DFT results

In experiments on unstrained ZrO2 (phase not stated), the static permittivity is 25 (approximate value). DFT-PBEsol predicts that zirconium dioxide (space group Pca2_1, orthorhombic) ((010)-plane biaxial strain: +1%, cell clamped out of plane) has a total (electronic + ionic) dielectric constant of 28.1.

DFT-PBEsol gives Hg1 Mg3 S4 (space group P-43m, cubic) ((110)-plane biaxial strain: +3%, cell clamped out of plane) a total (electronic + ionic) dielectric constant of 9.7.

DFT (r2SCAN) gives Mg3Zn2Se2Te3 (space group R3m) a total (electronic + ionic) dielectric constant of 8.7.

DFT (r2SCAN) gives Ba2 Cd2 O2 Se1 Te1 (space group P3m1, trigonal) (using the Ba2Zn2O2SeTe cell parameters) a total (electronic + ionic) dielectric constant of 9.9.

DFT (r2SCAN) predicts that Zn3HgW2O8 (space group P1) has a total (electronic + ionic) dielectric constant of 19.1.

GAM predicts that Cs1 Ga1 H4 (space group F-43m, cubic) has a total (electronic + ionic) dielectric constant of 5.5.

DFT-PBEsol predicts that As1 Na1 Te2 (space group R-3m, rhombohedral) (remark: doubtful) has a total (electronic + ionic) dielectric constant of 57.3.

DFT-PBEsol gives O8 Zn6 Zr1 (space group Fm-3m, cubic) (remark: doubtful) a total (electronic + ionic) dielectric constant of 27.8.